Calculations on La2ScTiO6 [I4/m] with HSE06+D3(BJ)-ATM yield a largest spin moment on one atom of 0.552 μB.